S-site Se (Se_S) (site 3 of 4) in WMo₃S₈ (Pmm2, orthorhombic) (1 out of 16) was studied in PBE+D3(BJ), where its lattice parameter a equals 3.159 Å, its b-axis length equals 12.16 Å, its c-axis lattice parameter equals 5.470 Å, its average distance from the impurity site to the 3 nearest atoms equals 2.526 Å and its per-atom volume change ΔV/V0 equals 0.937 %.

Within PBE, a (101̄0)-oriented Pb₂SSe surface (R3̄m, rhombohedral) (4.9 Å thick) is found to have an ionisation energy of 4.66 eV.

Within PBEsol, a neutral interstitial H atom (Hᵢ) in MoSi2-type FeAl₂ (I4/mmm, tetragonal) (supercell size: 27 atoms) is found to have a total magnetic moment per cell of 0.999 μB and a largest atomic spin magnetic moment of 0.162 μB.

Within PBEsol, a (112̄0)-oriented cobalt aluminide surface (P6̄m2, hexagonal) (4.1 Å thick) is found to have a calculated bandgap of 0.00 eV. In experiments on bulk CoAl (Pm-3m), the band gap is 0 eV (metallic, no gap).